Simulation summary

rhombohedral tin phosphide (SnP3) in R-3m, No. 166 was studied in r²SCAN, where its free-carrier plasma energy without interband screening equals 3.69 eV, its lowest unscreened intraband plasma energy over electric-field directions equals 3.21 eV, its lowest bulk plasmon energy equals 17.98 eV, its interband absorption edge equals 0.33 eV, its absorptance averaged over the solar spectrum in the opaque limit equals 55 % and its daylight transmission at 10 nm thickness equals 32 %. ZnPtO3 in R-3 was studied in r2SCAN shifted to the HSE06 gap, where its absorption threshold for vertical transitions at α = 1 μm⁻¹ equals 3.50 eV, its computed absorption onset energy minus bandgap equals 0.19 eV, its absorption threshold for vertical transitions at α = 10 μm⁻¹ equals 3.73 eV, its direct absorption coefficient at 589 nm equals 0.00 per μm and its ideal solar cell efficiency η (thickness L = 0.5 μm, direct absorption) equals 1.2 %. orthorhombic calcium ruthenium antimonide (CaRu2Sb3) in Cmcm, No. 63 was studied in r²SCAN, where its average Ca Bader charge equals 1.39 e, its average Ru Bader charge equals -0.50 e and its average Sb Bader charge equals -0.13 e. triclinic C10H15AuClOP in P-1, No. 2 was studied in r2SCAN+rVV10, where its 3p-projected electron count per P site in the occupied bands equals 2.3, its occupied P 3p band centre relative to the VBM equals -4.61 eV, its 2p-projected electron count per O site in the occupied bands equals 4.9, its occupied O 2p band centre relative to the VBM equals -4.62 eV, its 3p-projected electron count per Cl site in the occupied bands equals 5.6 and its occupied Cl 3p band centre relative to the VBM equals -2.04 eV. Within r²SCAN, orthorhombic barium palladium germanide (Ba2PdGe) in Amm2, No. 38 is found to have a Pd–Ge nearest-neighbor distance of 2.54 Å, a Ba–Ge nearest-neighbor distance of 3.27 Å and a Ba–Pd nearest-neighbor distance of 3.28 Å. Within r2SCAN+SOC, orthorhombic C2H8I3NSn in Pna2_1, No. 33 is found to have a hole-band spin splitting of 0.00 meV and a conduction-band spin splitting Δc of 10 meV. Within r2SCAN+SOC, triclinic C36H34O2 in P-1, No. 2 is found to have a hole-band spin splitting of 0.00 meV, a valence-band spin-splitting constant of 0.00 eV Å, a conduction-band spin splitting Δc of 0.00 meV and a spin-splitting coefficient αCB of 0.00 eV Å. trigonal strontium aluminum hafnium oxide (Sr3Al2HfO8) in P-3m1, No. 164 was studied in r²SCAN, where its E above hull equals 68 meV atom⁻¹, its crystal binding energy relative to isolated atoms equals 6.31 eV per atom, its volumetric mass density equals 5.35 g/cc and its formation enthalpy with spin-orbit coupling equals -3.332 eV per atom. Within HSE06, monoclinic Br3O2Sr2 in C2/m, No. 12 is found to have a computed bandgap energy of 3.4 eV. InNbO4 in Cmmm was studied in r²SCAN, where its Nb–O nearest-neighbor distance equals 1.95 Å and its In–O nearest-neighbor distance equals 2.12 Å. monoclinic yttrium bismuth mercury oxide (YBiHgO4) in C2/m, No. 12 was studied in r²SCAN, where its E above hull equals 39 meV atom⁻¹, its crystal binding energy relative to isolated atoms equals 4.54 eV per atom, its volumetric mass density equals 8.48 g/cc and its formation enthalpy with spin-orbit coupling equals -1.869 eV per atom. C34H26 in P-1 was studied in r2SCAN+SOC, where its hole-band spin splitting equals 0.00 meV, its valence-band spin-splitting constant equals 0.00 eV Å, its conduction-band spin splitting Δc equals 0.00 meV and its spin-splitting coefficient αCB equals 0.00 eV Å. Within r²SCAN, Sc2Rh5In in Pbam is found to have an ε1 at 633 nm of 8.4 and an imaginary part of the dielectric function at 633 nm of 19. Within r2SCAN+rVV10, monoclinic barium yttrium gold telluride (BaYAuTe3) in C2/m, No. 12 is found to have an Au–Te nearest-neighbor distance of 2.72 Å, an Y–Te nearest-neighbor distance of 3.05 Å and a Ba–Te nearest-neighbor distance of 3.35 Å. rhombohedral As4La8P3S in R-3m, No. 166 was studied in r2SCAN+rVV10, where its 5d-projected electron count per La site in the occupied bands equals 1.9, its 4f-projected electron count per La site in the occupied bands equals 0.2, its barycentre of the filled part of the La 4f band referenced to the Fermi energy equals -1.88 eV, its 4s-projected electron count per As site in the occupied bands equals 1.5, its barycentre of the filled part of the As 4s band referenced to the Fermi energy equals -10.12 eV and its 4p-projected electron count per As site in the occupied bands equals 3.8. orthorhombic intermetallic LiZrPt in Cmcm, No. 63 was studied in r²SCAN, where its spectral width of the indefinite-permittivity range equals 0.00 eV and its mean interband ε″ (800–2500 nm) equals 30. tetragonal yttrium cobalt nickel silicide (YCoNiSi2) in I-4m2, No. 119 was studied in r²SCAN, where its mean Y Bader volume equals 14.3 Å^3, its mean Co Bader volume equals 13.9 Å^3, its mean Ni Bader volume equals 14.0 Å^3 and its mean Si Bader volume equals 15.8 Å^3. orthorhombic barium nickel phosphide (Ba2Ni7P4) in Pmn2_1, No. 31 was studied in r²SCAN, where its 5p-projected electron count per Ba site in the occupied bands equals 6.0, its barycentre of the filled part of the Ba 5p band referenced to the Fermi energy equals -13.51 eV, its 3d-projected electron count per Ni site in the occupied bands equals 8.9, its barycentre of the filled part of the Ni 3d band referenced to the Fermi energy equals -2.18 eV, its 3p-projected electron count per P site in the occupied bands equals 4.1 and its barycentre of the filled part of the P 3p band referenced to the Fermi energy equals -4.62 eV. Within r²SCAN, orthorhombic intermetallic CaIr2Al3 in Cmcm, No. 63 (remark: metallic, and in good metals electrons carry most of the heat) is found to have a Pugh's ductility index (B/G) of 2.22, a longitudinal elastic wave velocity (vl) of 4.72 km/s, a sound velocity vT (shear mode) of 2.51 km/s, a Debye sound velocity vD of 2.80 km/s, a Debye characteristic temperature of 317 K and a glass limit of κ_lat of 0.79 W m⁻¹ K⁻¹. Within r²SCAN, orthorhombic intermetallic Mg6Cu2Zn in Immm, No. 71 is found to have a mean Mg Bader volume of 8.5 Å^3, a mean Cu Bader volume of 37.1 Å^3 and a mean Zn Bader volume of 41.8 Å^3. trigonal intermetallic YMg3Zn8 in P3m1, No. 156 was studied in r²SCAN, where its interband imaginary permittivity ε″ at 0.5 eV equals 112, its interband imaginary permittivity ε″ at 0.75 eV equals 76, its interband imaginary permittivity ε″ at 1 eV equals 65, its interband imaginary permittivity ε″ at 1.25 eV equals 49, its interband imaginary permittivity ε″ at 1.5 eV equals 42 and its interband imaginary permittivity ε″ at 2 eV equals 30. Within r2SCAN+rVV10, triclinic C6H17Cl2N3O5Pt in P-1, No. 2 is found to have an energy offset between the first and second valence bands of 0.00 eV. Within r²SCAN, cubic ytterbium technetium hydride (Yb2TcH6) in Fm-3m, No. 225 is found to have a Vzz(Tc) of -0.12 ×10²¹ V/m², a Tc quadrupolar asymmetry parameter ηQ of 0.39, a size of the Tc NMR quadrupolar coupling CQ of 0.382 MHz, a highest Tc NQR frequency of 0.063 MHz, a Vzz(H) of 0.76 ×10²¹ V/m² and a H quadrupolar asymmetry parameter ηQ of 0.00. Within r²SCAN, ZrPdAl in Pnma is found to have a Zr 4d partial density of states at the Fermi level per eV per Zr atom of 1.09, a Pd 4d partial density of states at the Fermi level per eV per Pd atom of 0.24 and an Al 3p partial density of states at the Fermi level per eV per Al atom of 0.45.